Simulation summary

According to r2SCAN, a hafnium atom occupying a zirconium lattice site in Tl₂PbZrSe₄ (C2/c) (1 in 4) has a ΔE_sub of 0.12 eV.

At the PBEsol level, Ca substituting for Sr in Sr2PdCu3Sn4 (C222) (1 in 6) shows a ΔE_sub of 0.21 eV.

According to r²SCAN+rVV10, Nb substituting for Ta in ScGe2TaO8 (I-4) (1 in 4) (remark: doubtful: it includes the strain energy of another functional's geometry) has a ΔE_sub of 0.77 eV.

At the PET-OMat-S (machine-learned potential) level, an iodine atom occupying a selenium lattice site (site 1 of 4) in ZrSn₃Se₈ (P-1) (1 in 16) (remark: doubtful: it includes the strain energy of another functional's geometry) shows a ΔE_sub of -0.35 eV.

According to PBEsol, a lithium atom occupying a gold lattice site in Sc₅Co₂Au (Fmmm) (1 in 4) has a ΔE_sub of 2.48 eV.

According to BEEF-vdW, Hf substituting for Ca (9-fold site) in Ca3Ni2Ga3 (P21/m) (1 in 12) (remark: doubtful: it includes the strain energy of another functional's geometry) has a ΔE_sub of 0.46 eV.

At the r²SCAN+D3(BJ) level, a platinum atom occupying a niobium lattice site in 1T-NbS₂ (1 in 9) shows a ΔE_sub of 2.95 eV.

At the HSE06 level, W substituting for Nb (site 1 of 4) in Ta2Nb7 (C2/m) (1 in 28) shows a ΔE_sub of -0.07 eV.

According to PET-OMat-S (machine-learned potential), a chromium atom occupying a palladium lattice site (site 2 of 2) in D022 NbPd₃ (I4/mmm) (1 in 27) has a ΔE_sub of 1.30 eV.

At the AM05 level, a barium atom occupying a sodium lattice site in NaC (Immm) (1 in 16) (remark: doubtful: it includes the strain energy of another functional's geometry) shows a ΔE_sub of 0.73 eV.

According to rVV10, Ta substituting for Te in hexagonal GaTe (P63/mmc) (1 in 16) has a ΔE_sub of 4.29 eV.

At the rMS-RPBEl level, a silicon atom occupying a germanium lattice site in Cu₂GeSe₃ (P31m) (1 in 6) (remark: doubtful: it includes the strain energy of another functional's geometry) shows a ΔE_sub of -0.29 eV.

According to r²SCAN+rVV10, Mn substituting for Ta in C14 TaCo2 (P63/mmc) (1 in 12) has a ΔE_sub of -0.36 eV.

At the mBEEF level, a thallium atom occupying a gallium lattice site in VGa₂Al₈ (P-1) (1 in 6) (remark: doubtful: it includes the strain energy of another functional's geometry) shows a ΔE_sub of 1.16 eV.

At the r²SCAN+D3(BJ)-ATM level, a calcium atom occupying a strontium lattice site (site 1 of 2) in Sr₃Zr₂RuO₉ (P4/mmm) (1 in 6) shows a ΔE_sub of 0.71 eV.

At the MACE-MPA-0 (machine-learned potential) level, a copper atom occupying a mercury lattice site in Hg₃AsS₄Br (P6₃mc) (1 in 12) shows a ΔE_sub of 0.13 eV.

At the PBEsol level, a molybdenum atom occupying a ruthenium lattice site in Ru₂Al₃ (I4/mmm) (1 in 10) shows a ΔE_sub of 1.79 eV.

According to PET-OMat-S (machine-learned potential), Ge substituting for As in AsSBr (P21/m) (1 in 8) (remark: doubtful: it includes the strain energy of another functional's geometry) has a ΔE_sub of 0.01 eV.

According to PET-OMAD-S (machine-learned potential), Pd substituting for Ti in B11 TiAu (P4/nmm) (1 in 16) has a ΔE_sub of 0.70 eV.

According to r²SCAN+D3(BJ), Zn substituting for Si in SiS2 (P21/c) (1 in 12) has a ΔE_sub of 3.19 eV.

According to TPSS, a niobium atom occupying a vanadium lattice site in VSiSb (P4/nmm) (1 in 8) (remark: doubtful: it includes the strain energy of another functional's geometry) has a ΔE_sub of -0.23 eV.

According to r²SCAN+D4+SOC, an antimony atom occupying a selenium lattice site in Zn₃Se₂Te (Imm2) (1 in 10) (remark: doubtful: it includes the strain energy of another functional's geometry) has a ΔE_sub of 2.46 eV.

According to r²SCAN+rVV10, a lead atom occupying a tin lattice site (6-fold site) in Ir₂PdSn₄ (R-3m) (1 in 16) has a ΔE_sub of 0.52 eV.

At the LDA level, a gallium atom occupying an indium lattice site in D022 Pd₃In (1 in 8) (remark: doubtful: it includes the strain energy of another functional's geometry) shows a ΔE_sub of -0.03 eV.

According to r2SCAN, Cd substituting for Mg (next to 4 Ir, 4 Mg and 3 Si) in Mg3Ir2ZnSi2 (P3m1) (1 in 12) has a ΔE_sub of 0.64 eV.

According to r2SCAN, an iron atom occupying an aluminum lattice site in ordered ZrIn₀.₅Al₀.₅ (I4/mmm) (1 in 8) has a ΔE_sub of 1.37 eV.

According to LAK, a cesium atom occupying a rubidium lattice site in RbTlIn₂Cl₄ (P2/m) (1 in 4) (remark: doubtful: it includes the strain energy of another functional's geometry) has a ΔE_sub of -0.05 eV.

According to r²SCAN+SOC, a barium atom occupying a lanthanum lattice site in LaRhP (I4₁md) (1 in 10) (remark: doubtful: it includes the strain energy of another functional's geometry) has a ΔE_sub of 1.59 eV.

According to PBEsol, As substituting for Te (site 2 of 2) in W2S2SeTe (P3m1) (1 in 6) (remark: doubtful: it includes the strain energy of another functional's geometry) has a ΔE_sub of -0.02 eV.

At the PET-MAD-S 1.6 (machine-learned potential) level, a germanium atom occupying an antimony lattice site in Zr₅RuSb₃ (P6₃/mcm) (1 in 12) shows a ΔE_sub of -0.02 eV.

At the MS0 level, a lead atom occupying a zinc lattice site in chalcopyrite-type ZnGeP₂ (1 in 8) (remark: doubtful: it includes the strain energy of another functional's geometry) shows a ΔE_sub of 3.19 eV.

At the r2SCAN level, a nitrogen atom occupying an oxygen lattice site (site 3 of 3) in Na₃InP₂O₈ (C2/m) (1 in 24) shows a ΔE_sub of 5.01 eV.